Task: estimate the HSE06@PBE result for orthorhombic MgSiN2 in Pna21 (-3% biaxial strain in the (100) plane, other dimensions held).
Answer: calculated band gap 6.07 eV
When unstrained MgSiN2 (Pna21) is measured, the band gap is 5.6 eV (X-ray emission and absorption).

Task: estimate the PBEsol result for Ge1 Ni3 Pt1 Si3 in Pm, monoclinic (uniaxial strain ε = +1.5% along [100]).
Answer: volume 13.0 Å³ per atom